Q: What does r2SCAN give for AuCLa4 in C2/c?
A: The N(EF) is 1.03 per eV per atom.

Task: estimate the r2SCAN result for CaLaRh2 in P4/mmm.
Answer: ratio of absorption cross-section to particle volume for a small sphere suspended in water at wavelengths of 400 to 700 nm 20 μm²/μm³ and ratio of absorption cross-section to particle volume for a small sphere suspended in water at wavelengths of 700 to 1350 nm 5.8 μm²/μm³